Simulation summary

1. InGaZnO4 (amorphous), O atom (bonded to 1 Ga and 2 Zn; to 1 Ga and 3 Zn without the defect; 1.98 Å from the defect) at interstitial H (charge -1; as a hydroxyl; nearest metals Ga at 2.5 Å, Ga at 2.5 Å, Zn at 2.6 Å, Zn at 3.0 Å and In at 3.3 Å): HSE06 on r2SCAN geometries (remark: such values missed their lab check; a learned potential made the glass; it may ionize in a larger cell; metals trap two of the electrons, and in HSE06 such forms are almost never as stable as charge +1; includes a lasting rearrangement of the glass) oxygen-17 quadrupolar coupling C_Q 4.24 MHz